Computed values

We ran DFT-r2SCAN on Dy2Mn3Si5 in P4/mnc and found that its average Bader charge of Dy is 1.50 e, its average Bader charge of Mn is 0.13 e and its average Bader charge of Si is -0.68 e.
When C$_{30}$H$_{24}$Cl$_2$N$_8$O$_2$ in P$\bar{1}$, triclinic is calculated with r2SCAN+rVV10, the formation energy is 0.0 eV per atom.
We ran r2SCAN+rVV10 on C$_{16}$H$_{28}$Cl$_6$MnN$_4$ in P$\bar{1}$, triclinic and found that its m$_h$* (15° from a) is 17 m_0 and its hole effective mass at 19° from the normal to the ac plane is 50 m_0.
When SnGaAgSe$_4$ in I$\bar{4}$, tetragonal is calculated with r2SCAN+rVV10, the EFG V$_{zz}$ (Sn) is 2.56 ×10²¹ V/m², the asymmetry parameter of the electric field gradient at Sn is 0.00, the EFG V$_{zz}$ (Se) is -25.3 ×10²¹ V/m² and the asymmetry parameter of the electric field gradient at Se is 0.95.
When PdCa$_6$Sr$_2$ in Fm$\bar{3}$m, cubic is calculated with DFT-r2SCAN, the 400–700 nm absorption cross section per volume of a sphere in water in the small-particle limit is 70 μm²/μm³ and the 700–1350 nm absorption cross section per volume of a sphere in water in the small-particle limit is 6.8 μm²/μm³.
When Li$_2$Ca$_2$P$_6$O$_{18}$·8H$_2$O in P$\bar{1}$, triclinic is calculated with DFT-r2SCAN, the energy separation ΔE to the next valence band is 0.00 eV.
We ran r2SCAN shifted to the HSE06 gap on USc$_2$Ba$_3$O$_9$ in P$\bar{3}$m1, trigonal and found that its n(0) is 2.02, its high-frequency dielectric constant is 4.10, its real part of the complex refractive index at 589 nm is 2.07, its long-wavelength Δn is 0.003, its birefringence at a wavelength of 589 nm is 0.004 and its Abbe number is 32.
We ran r2SCAN+rVV10 on Sb$_4$O$_5$F$_2$ in P2$_1$, monoclinic and found that its V/N is 18 Å³ per atom.
When ZnCo$_2$Fe in P4/mmm, tetragonal is calculated with DFT-r2SCAN, the ε$_2$ at 0.5 eV excluding the intraband (Drude) term is 49, the ε$_2$ at 0.75 eV excluding the intraband (Drude) term is 39, the ε$_2$ at 1 eV excluding the intraband (Drude) term is 38, the ε$_2$ at 1.25 eV excluding the intraband (Drude) term is 24, the ε$_2$ at 1.5 eV excluding the intraband (Drude) term is 28 and the ε$_2$ at 2 eV excluding the intraband (Drude) term is 21.
When Ba2MgFe2B2P4O18 in P1 is calculated with r2SCAN+U, the mean atoms-in-molecules (AIM) basin volume for Ba is 24.7 Å³, the mean atoms-in-molecules (AIM) basin volume for Mg is 4.9 Å³, the mean atoms-in-molecules (AIM) basin volume for Fe is 11.2 Å³, the mean atoms-in-molecules (AIM) basin volume for B is 1.6 Å³, the mean atoms-in-molecules (AIM) basin volume for P is 2.9 Å³ and the mean atoms-in-molecules (AIM) basin volume for O is 16.3 Å³.
We ran r2SCAN with spin–orbit coupling on RhCoBaAs$_2$ in I$\bar{4}$m2, tetragonal and found that its anisotropy constant K is 0.10 MJ/m³ and its magneto-crystalline anisotropy energy E$_{MCA}$ is 0.068 meV per magnetic atom.
We ran r2SCAN+rVV10 on Y$_4$PTeSe$_2$ in P2/m, monoclinic and found that its Y 4d orbital occupancy per atom is 2.1, its P 3p orbital occupancy per atom is 3.9, its DOS-weighted average of E − E$_F$ over occupied P 3p states is -3.54 eV, its Te 5s orbital occupancy per atom is 1.6, its DOS-weighted average of E − E$_F$ over occupied Te 5s states is -12.88 eV and its Te 5p orbital occupancy per atom is 4.5.